{"compound": "reaction MoCp(CO)2(NO)* → Mo(cyclo[CCHCHCHCH])(CO)2(NO)* + H* on Mo(110) precovered with 9.1 CO per nm²", "system": "periodic surface cell of 1.75 square nanometres", "method": "harmonic transition-state theory on rev-vdW-DF2", "remark": "this method missed its lab check on clean surfaces' barriers; an adsorbed state may be short-lived; the barrier may be too high, as the path starts above the reactants' lowest state; the layer rearranges into a higher form than its reference, and a lower one may exist; may be too fast, as any rise to the separated fragments isn't counted", "log10 of the forward rate constant in s⁻¹ (200 °C)": -14.8, "log10 of the forward rate constant in s⁻¹ (300 °C)": -10.0, "log10 of the forward rate constant in s⁻¹ (400 °C)": -6.7}
{"compound": "the reaction CH3OH* → CH3* + OH* on Ru(10-15) precovered with 1.8 acac per nm²", "system": "1.69 nm² cell, acac: acetylacetonate", "method": "harmonic transition-state theory on optB88-vdW//rev-vdW-DF2", "remark": "the same calculation in rev-vdW-DF2 missed its lab check on clean surfaces' barriers; the barrier may be too high, as the path starts above the reactants' lowest state", "log10 of the forward rate constant in s⁻¹ (200 °C)": -6.0, "log10 of the forward rate constant in s⁻¹ (300 °C)": -2.7, "log10 of the forward rate constant in s⁻¹ (400 °C)": -0.4, "log10 of the backward rate constant in s⁻¹ (300 °C, per site at unit coverages)": -12.6, "log10 of the reaction probability per collision from the gas (300 °C, if the layer doesn't block it)": -7.3}
{"compound": "the reaction IrCp(CO)2* → Ir(cyclo[CCHCHCHCH])(CO)2* + H* on Ir(111)", "method": "harmonic transition-state theory on rev-vdW-DF2", "remark": "this method missed its lab check on barriers; an adsorbate's ring lies on the surface, and has nearly left its metal", "log10 of the forward rate constant in s⁻¹ (200 °C)": 7.1, "log10 of the forward rate constant in s⁻¹ (300 °C)": 8.2, "log10 of the forward rate constant in s⁻¹ (400 °C)": 9.0, "log10 of the backward rate constant in s⁻¹ (300 °C, per site at unit coverages)": 3.8}
{"compound": "CHOH* → HCO* + H* on Hf/N-terminated HfN(100)", "method": "harmonic transition-state theory on RPBE//rev-vdW-DF2", "log10 of the forward rate constant in s⁻¹ (200 °C)": 6.6, "log10 of the forward rate constant in s⁻¹ (300 °C)": 7.6, "log10 of the forward rate constant in s⁻¹ (400 °C)": 8.3, "log10 of the backward rate constant in s⁻¹ (300 °C, per site at unit coverages)": -6.0}
{"compound": "reaction RhCp(CO)2* → Rh(CO)2* + (Cp)* on Rh(211) precovered with 11.2 H per nm²", "system": "periodic surface cell of 1.78 square nanometres", "method": "harmonic transition-state theory on rev-vdW-DF2", "remark": "this method missed its lab check on clean surfaces' barriers; an adsorbate's ring lies on the surface, and has nearly left its metal; only an estimate, as no saddle converged; may be too fast, as any rise to the separated fragments isn't counted", "log10 of the forward rate constant in s⁻¹ (200 °C)": 5.8, "log10 of the forward rate constant in s⁻¹ (300 °C)": 7.1, "log10 of the forward rate constant in s⁻¹ (400 °C)": 8.0}